crystal  space group  system  functional  remark  result
Fe3CoMn3  Cm  +1% biaxial strain in the (100) plane  DFT (LDA)  doubtful  density of states within about 0.2 eV of the Fermi level 1.537 states/eV per atom
In₂CS  P3m1  under biaxial strain of +2% in the (0001) plane  DFT-PBEsol  -  volume 21 Å³/atom
VMn₃O₈  C2/m  -  DFT-PBE  doubtful  net magnetic moment 0.3 μB/atom
FeNi₂  Cmmm  under biaxial strain of +1.5% in the (100) plane  PET-OMat-S (machine-learned potential)  -  energy relative to the unstrained cell 3.075 meV/atom; mean in-plane stress, positive in tension 2.842 GPa